First-principles data

PBEsol on HSE06 geometries gives a substitutional Ag impurity at the Ga site in IGZO (space group P2/m) (Ga and Zn ordered in rows, charge +1, spin 1/2, about Cs symmetry, nucleus: Ag with 5 O at 1.97 to 2.25 Å, part of the defect, 2.25 Å from the atom with the most spin) (remark: transition-metal guests' couplings missed their lab check; the orbital term is left out, and may be large) an axial ¹⁰⁷Ag hyperfine coupling b (A∥ = a + 2b) of -9.36 MHz.